Calculated properties

[PET-MAD-S 1.6 (machine-learned potential)] MgCd2TeS2 (space group Cc): bulk modulus = 50 GPa
[RPBE] ordered InP0.5As0.5, slab model of the (11-20) surface, around 10 Å thick, {110} surface in the parent cubic setting, substitutional Al on the outermost In sites: work function = 4.5 eV
[DFT (LDA)] Ge5Si7 (space group Cm, No. 8), neutral Si-site vacancy (site 2 of 7), 36-atom cell, Ge-rich growth conditions (remark: doubtful: it includes the strain energy of another functional's geometry): defect formation energy = 3.5 eV
[DFT (LDA)] ordered Bi2S1.5Te1.5 (space group C2/m, No. 12), free-standing 2D crystal, thickness of 2 layers: electron affinity = 5.3 eV
[SevenNet-0+D3(BJ) (machine-learned potential)] ordered BiSbSe0.75S0.25Te2, free-standing 2D crystal: energy of formation = -0.2 eV per atom
[HSE06@PBE] Na2BrF (space group P4/mmm), (110) surface, 11.2 Å film: electron affinity = 1.8 eV
[DFT-PBE] fergusonite LaNbO4 (space group C2/c), (010) surface, 5.7 Å film (remark: doubtful: it includes the strain energy of another functional's geometry): surface energy = 0.9 J/m²
[DFT-r2SCAN] ZrTiC2 (space group Pmmn), (010) surface, 9.0 Å film: density of states within about 0.2 eV of the Fermi level = 0.140 states/eV per atom
[PET-OMAD-S (machine-learned potential)] GePbSi2C3Sn (space group Cm, No. 8): volume = 16 Å³ per atom
[MACE-MPA-0 (machine-learned potential)] SnGe2SeTe2 (space group P3m1), P substituting for Se, 1 in 4 (remark: doubtful: it includes the strain energy of another functional's geometry): substitution energy = 0.9 eV
[DFT-PBEsol] Pt4Pd(100) slab (space group C2/m, No. 12), t_film = 4.0 Å: density of states within about 0.2 eV of the Fermi level = 1.821 states/eV per atom
[rev-vdW-DF2] HfSn3S8 (space group R-3m, No. 166), neutral antisite Sn on the S sublattice (next to 3 Sn), 24-atom host supercell, chemical potentials taken from the elemental phases (remark: doubtful: it includes the strain energy of another functional's geometry): defect formation energy = 0.2 eV
[PBE+D3] ordered GaAl0.5In0.5AsBi (space group Pm, No. 6): highest zone-centre vibration of the computed cell = 308.9 cm⁻¹
[DFT-PBEsol] Mg2ZnO3(001) slab (space group Immm, No. 71), t_film = 13.6 Å: ionization potential = 4.4 eV
[DFT-r2SCAN] Ta3Se2S2 (space group Cm): density of states within about 0.4 eV of the Fermi level = 0.428 states/eV per atom
[DFT-PBE] orthorhombic MoGe2(010) slab, t_film = 6.9 Å: mean distance to the nearest neighbour = 2.575 Å, distance between the film's outermost nuclei = 5.390 Å, shortest distance between two atoms = 2.536 Å
[DFT (LDA)] Cu3Sn (space group P63/mmc, No. 194), neutral Cu-site vacancy, 24-atom cell, Cu-rich growth conditions (remark: doubtful: it includes the strain energy of another functional's geometry): defect formation energy = 0.6 eV
[DFT-r2SCAN] Cd5AgIn2 (space group I4/mmm, No. 139): volume = 22 Å³ per atom
[PET-OMat-S+D3(BJ) (machine-learned potential)] Sb2Se2Te (space group R-3m), As substituting for Te, 1 in 7: substitution energy = 0.7 eV
[DFT-PBE] Si7Ge6Sn (space group Cm, No. 8), P-on-Si substitution (site 6 of 7), on 1 of 21 sublattice sites: lattice constant a = 6.965 Å, lattice constant b = 4.017 Å, lattice constant c = 22.97 Å, mean distance from the doped site to its 4 nearest neighbours = 2.457 Å, change in volume per atom = 0.136 %
[optB86b-vdW] AlN(10-10) slab, t_film = 16.3 Å (remark: doubtful: it includes the strain energy of another functional's geometry): surface energy = 2.5 J/m²
[MACE-MPA-0 (machine-learned potential)] ordered Mg0.5Zn0.5H2SeO5 (space group P-1, No. 2): bulk modulus = 49 GPa
[rev-vdW-DF2] Cr2SOBr2, sheet (remark: doubtful): ionization potential = 5.8 eV
[HSE06@PBE] ordered In0.5Ga0.5Se (space group P63mc, No. 186), free-standing 2D crystal, thickness of 3 layers (remark: doubtful): ionization potential = 6.0 eV
[DFT-r2SCAN] WIrO4 (space group I41md, No. 109) (remark: doubtful): density of states within about 0.4 eV of the Fermi level = 0.447 states/eV per atom
[DFT (LDA)] ordered SnS1.5Se0.5, Ge-on-Sn substitution (next to 5 S and 1 Se) in a sheet, on 1 of 12 sublattice sites: ionization potential = 6.2 eV
[DFT-PBE] Zr2Ag(001) slab (space group I4/mmm, No. 139), t_film = 11.9 Å: work function = 3.8 eV
[DFT-PBE] ordered Hf0.5Zr0.5SnSe4, free-standing 2D crystal: mean distance to the nearest neighbour = 2.705 Å, height between the outermost atoms = 3.187 Å, lattice constant a = 7.587 Å, lattice constant b = 13.47 Å, mean distance from Hf to its 6 nearest neighbours = 2.702 Å, mean distance from Sn to its 6 nearest neighbours = 2.747 Å
[DFT-r2SCAN] ThBiSe (space group P4/nmm, No. 129), Zr-on-Th substitution, on 1 of 8 sublattice sites (remark: doubtful): density of states within about 0.4 eV of the Fermi level = 0.549 states/eV per atom
[DFT (LDA)] TiBrCl (space group P4/nmm, No. 129): largest spin moment on one atom = 1.383 μB
[DFT-PBEsol] A15 Mo3Pt (space group Pm-3n), Au substituting for Pt, 25% Au: lattice constant a = 4.967 Å, mean distance from the doped site to its 12 nearest neighbours = 2.789 Å, change in volume per atom = 0.564 %
[DFT-r2SCAN] PbF2(001) slab (space group P41212, No. 92), t_film = 10.0 Å: surface energy = 0.4 J/m²